Computed values

We ran PBEsol on r2SCAN+rVV10 geometries on a Pca2_1 HfO<sub>2</sub> (101) slab in vacuum (8 cation layers) (polar axis along c, 1×2 cell, F⁻ adsorption on the positive face and F-for-O substitution on the negative face, 3 of each per 73 Å² cell) (remark: not checked against measurements) and found that its E(parent bulk) − E(monoclinic P21/c bulk) is 60.0 meV per cation and its vacuum level step across the film (positive-polarization side minus negative-polarization side) is 1.13 eV.
We ran r2SCAN+rVV10 on a Pca2_1 ZrO<sub>2</sub> (011) slab in vacuum (8 cation layers) (c-axis polarization, 1 NH<sub>3</sub> added to each side of the slab, in-plane cell area 38 Å²) (remark: not checked against measurements) and found that its E(parent bulk) − E(monoclinic P21/c bulk) is 34.8 meV per cation.
When a slab model of the tetragonal Hf<sub>0.5</sub>Zr<sub>0.5</sub>O<sub>2</sub> (112) surface (P42/nmc, free-standing, 7 cation layers) (hkl relative to a 3.6 Å × 3.6 Å × 5.2 Å cell, alternating Hf and Zr cation planes, unpassivated) is calculated with one-shot HSE06 on r2SCAN+rVV10 orbitals and geometries (remark: not checked against measurements), the E(parent bulk) − E(monoclinic P21/c bulk) is 125.9 meV per cation.